Ti4IrCu (P4/mmm), (110) surface, 6.4 Å film
functional: r2SCAN+SOC
vacuum work function: 4.02 eV

cassiterite (tin dioxide), Sn-site Au, 1 out of 8
functional: r2SCAN
lattice parameter a: 4.797 Å
c: 3.193 Å
average distance from the dopant site to its 6 nearest neighbors: 2.078 Å
ΔV_atom/V_atom: 0.823 %

AcCsS2 (R3m, #160), neutral Ac-on-Cs antisite defect, 28-atom simulation cell, with respect to the elemental phases
functional: r2SCAN
E_form: 1.72 eV

Zr5Ti3Au2Ag2 (Imm2)
functional: r2SCAN
near-Fermi-level density of states (DOS, window half-width ≈ 0.4 eV): 0.711 states/eV per atom
mixing enthalpy with respect to P4/mmm Zr4AuAg and P4/mmm Ti4AuAg: 27.9 meV/atom

Y3SeS2 (P-3m1), neutral Y vacancy (next to 3 S and 3 Se), 24-atom cell
functional: OFR2
near-Fermi-level density of states (DOS, window half-width ≈ 0.4 eV): 0.384 states/eV per atom

N6TaZr5 (Pm, #6), N-site S (next to 1 Ta and 5 Zr), 1 out of 12
functional: r2SCAN
near-Fermi-level density of states (DOS, window half-width ≈ 0.4 eV): 0.339 states/eV per atom

Cu2GaIn5P4S4 (I-42m, #121)
functional: PET-OMAD-S (machine-learned potential)
heat of formation: -0.37 eV atom⁻¹

Hf2SnS2Se4 (P3m1), P substituting for Se (site 2 of 4), 1 in 16
functional: PBEsol
remark: doubtful
net spin magnetisation per cell: 0.401 μB
maximum site-projected spin moment: 0.106 μB

AgCdLiS4Si (I-4, #82)
functional: GW (G₀W₀@r2SCAN)
calculated bandgap: 3.04 eV

Al2WO6 (P-31m), (11-20) surface, 4.8 Å film
functional: PET-OMAD-S (machine-learned potential)
γ_surf: 1.29 J/m2

B6NP5 (P-62m, #189)
functional: vdW-DF
remark: doubtful: it includes the strain energy of another functional's geometry
mixing enthalpy with respect to P63/mmc BN and P63/mmc BP: 146.7 meV/atom

WCu4Al3, (110) film, about 8 Å thick, with Pt for the outermost Al
functional: r2SCAN
near-Fermi-level density of states (DOS, window half-width ≈ 0.2 eV): 0.453 states/eV per atom

Ni3Sn-type InTi3, In-site Sn, 1 out of 6
functional: PBEsol
near-Fermi-level density of states (DOS, window half-width ≈ 0.4 eV): 1.189 states/eV per atom

Ba2GaPdRh (P4/nmm, #129), (101) surface plane, d_slab = 8.5 Å
functional: HSE06
calculated bandgap: 0.00 eV

AuCrTe2 (R-3m, #166), (11-20) surface plane, d_slab = 3.9 Å
functional: HSE06
magnetic moment: 0.75 Bohr magnetons per atom

AsSe2 (C2/m, #12), Se-site S (site 3 of 4), 1 out of 24
functional: r2SCAN+D3(BJ)-ATM
substitutional energy: -0.02 eV

Cu2IrNiSc4 (R-3m, #166), neutral Sc-on-Cu antisite defect, supercell size: 32 atoms
functional: r2SCAN
average displacement of first-nearest-neighbor atoms away from the defect site: 0.115 Å
max. displacement of host atoms: 0.239 Å

Fe3N2 (Pnma, #62), (001) surface plane, d_slab = 22.0 Å
functional: HISS
maximum site-projected spin moment: 3.450 μB

Pu2SOF2 (P-4m2)
functional: PBEsol
remark: doubtful: the result may have an error that comes from the set-up or the analysis
maximum site-projected spin moment: 4.527 μB

Co2Ge (Pnma)
functional: PET-OMat-S (machine-learned potential)
heat of formation: -0.15 eV atom⁻¹

AgPt (P4/nmm, #129), (110) surface plane, d_slab = 3.9 Å
functional: HSE06
remark: doubtful: it includes the strain energy of another functional's geometry
γ_surf: 1.49 J/m2

Al3As3InSb (Pm, #6), Al-site Sn (next to 4 As), 1 out of 12
functional: optPBE-vdW
remark: doubtful: it includes the strain energy of another functional's geometry
substitutional energy: 1.57 eV

MnMoV2 (Fm-3m, #225)
functional: PET-OMat-S (machine-learned potential)
V/N: 13.2 Å³/atom

Co3Hf2Sc2 (R-3m, #166), Sc-site Zr, 1 out of 8
functional: PBEsol
near-Fermi-level density of states (DOS, window half-width ≈ 0.4 eV): 0.707 states/eV per atom

Al2BrClTe2 (Cm, #8), neutral missing Cl atom, supercell size: 36 atoms
functional: r2SCAN+D3(BJ)
net spin magnetisation per cell: 1 μB
maximum site-projected spin moment: 0.346 μB

BiS6Sb2Sc (Cm, #8)
functional: rev-vdW-DF2
electron effective mass m*: 0.53 m_e

Fe5Sn (C2/m, #12), (100) surface plane, d_slab = 14.3 Å
functional: r2SCAN
magnetic moment: 2.25 Bohr magnetons per atom

Al4NiPt7 (Pm, #6)
functional: PET-OMat-S (machine-learned potential)
V/N: 14.5 Å³/atom

Hf2ZrTi5N8 (R3m)
functional: HSE06
heat of formation: -1.78 eV atom⁻¹

AsAuTe (C2/m, #12)
functional: r2SCAN
lattice parameter a: 11.81 Å
cell parameter along the b axis: 3.858 Å
c: 6.961 Å
crystal density: 8.623 g cm⁻³
average nearest-neighbour interatomic distance: 2.555 Å
conventional-cell β: 104.1 °

Pb3SSe2 (P21/m, #11)
functional: TASK
remark: doubtful
directionally averaged hole effective mass (harmonic mean): 0.172 m_e

Ba3Nb2O9Sr (P-3m1, #164)
functional: LDA
remark: doubtful: it includes the strain energy of another functional's geometry
heat of formation: -3.25 eV atom⁻¹